{"compound": "iron silicide (FeSi)", "space_group": "P2_13", "system": "in the unit cell of RuSi", "method": "DFT-PBEsol", "total magnetic moment per atom [μ_B/atom]": 0.51, "experiment": "unstrained FeSi (phase not stated): saturation moment per atom 0.1 μB (5 K, disordered alloy, per Fe atom, magnetisation measurements)"}
{"compound": "titanium chromium nitride (Ti4CrN5)", "space_group": "I4/m", "method": "DFT-PBEsol", "total magnetic moment per atom [μ_B/atom]": 0.15}